Calculated properties

r2SCAN+rVV10//rev-vdW-DF2 gives an adlayer of TiCp on Al-terminated Al3Ti(110) (1.87 nm² cell) (remark: not checked against measurements; the program warned about an electronic state) an E_f per adsorbate at 1.6 nm⁻² (average, referenced to Ti(s), CH4(g) and H2(g)) of 4.34 eV and an E_f per adsorbate at 4.3 nm⁻² (average, referenced to Ti(s), CH4(g) and H2(g)) of 4.81 eV.